## GdSbO₂Br₂ [P4mm]
r2SCAN+rVV10 results
distance to the convex hull: 24 meV atom⁻¹
cohesion energy: 4.79 eV atom⁻¹
density ρ: 6.65 g/cm3
formation energy E_f calculated with spin–orbit coupling (SOC): -2.157 eV atom⁻¹

## Bi₃InMo₂O₁₂ [C2/c]
r²SCAN results
C11: 160 GPa
C12: 42.7 GPa
C13: 42.3 GPa
C22: 97.1 GPa
C23: 35.5 GPa
C33: 126 GPa

## La2Ni3SnGe4 [P-4m2]
r²SCAN results
absorptive part of the interband relative permittivity at 0.5 eV: 52
absorptive part of the interband relative permittivity at 0.75 eV: 36
absorptive part of the interband relative permittivity at 1 eV: 28
absorptive part of the interband relative permittivity at 1.25 eV: 28
absorptive part of the interband relative permittivity at 1.5 eV: 22
absorptive part of the interband relative permittivity at 2 eV: 20

## Ga₂Al₂Sn [P4/mbm]
r²SCAN results
4s-projected local density of states at the Fermi level per eV per gallium atom: 0.088
4p-projected local density of states at the Fermi level per eV per gallium atom: 0.22
3p-projected local density of states at the Fermi level per eV per aluminum atom: 0.20
5s-projected local density of states at the Fermi level per eV per tin atom: 0.063
5p-projected local density of states at the Fermi level per eV per tin atom: 0.35